Simulation summary

- α-cristobalite SiO2(101) with 4.9 single silanols per nm², reaction O-H* + Y(MeCp)3 → O-Y(MeCp)2* + MeCpH (first ligand exchange), 1.63 nm² cell: r2SCAN+rVV10 (remark: this method missed its lab check on barriers) E_a (relative to the adsorbed state) 0.57 eV, ΔE_TS with reactants at infinite separation as reference -0.84 eV, reverse activation barrier measured from the adsorbed final state 0.74 eV, effective energy barrier including the desorption step (largest climb from any state to any later state) 0.78 eV
- otherwise bare Si(001)-(2×1), reaction SH* → S* + H* (decomposition of an adsorbed fragment; the group's H moves to a surface Si atom that is two bonds from its site, and its S atom bonds to a surface Si atom that is two bonds from its site) at the two atoms of one dimer (Si-SH and Si-H), in-plane supercell area 2.36 nm²: rev-vdW-DF2//r2SCAN+rVV10 (remark: r2SCAN+rVV10 missed its lab check on barriers; a spin crossing wasn't calculated) E_a from the start of the path 0.66 eV
- β-Si₃N₄(0001) with 6.0 surface NH₂ and 6.0 surface NH species per square nanometre, reaction N-H* + Si(nPr)(OMe)3 → N-Si(nPr)(OMe)2* + MeOH (first ligand exchange), in-plane supercell area 1.50 nm²: HSE06-D3(BJ)//r2SCAN+rVV10 (remark: r2SCAN+rVV10 missed its lab check on barriers; a higher saddle may lie on the way) E_a (relative to the adsorbed state) 1.18 eV, ΔE_TS with reactants at infinite separation as reference 0.36 eV, reverse activation barrier measured from the adsorbed final state 1.03 eV, effective energy barrier including the desorption step (largest climb from any state to any later state) 1.18 eV
- Cl-covered Si(001)-2×1, reaction SiH4(g) + Cl* → H* + SiH3Cl(g) (exchange with a surface group; the two bonds swap partners) at a surface Ge atom next to Si, 2.36 nm² cell: HSE06-D3(BJ)//r2SCAN+rVV10 (remark: not checked against measurements; other bonds change too) E_a (relative to the adsorbed state) 1.34 eV, ΔE_TS with reactants at infinite separation as reference 1.16 eV, reverse activation barrier measured from the adsorbed final state 1.36 eV
- a-Al₂O₃ (7.2 OH/nm²), reaction GeH4 → GeH3* + H*, in-plane cell area 1.11 nm²: optB88-vdW//r2SCAN+rVV10 (remark: r2SCAN+rVV10 missed its lab check on barriers; includes a surface proton's move; one patch of a glass that a learned potential made; the slab has a lower form) activation energy E_a referenced to the adsorbed state 1.37 eV